Task: estimate the r2SCAN result for TaNi$_{3}$Si (Imm2) (nonmagnetic calculation).
Answer: density 10.59 g/cm³, cohesive energy 5.79 eV/atom and states at Fermi level 0.488 per eV per atom

Task: estimate the r2SCAN result for SrAgAl (Pmmn).
Answer: volume 27 Å³/atom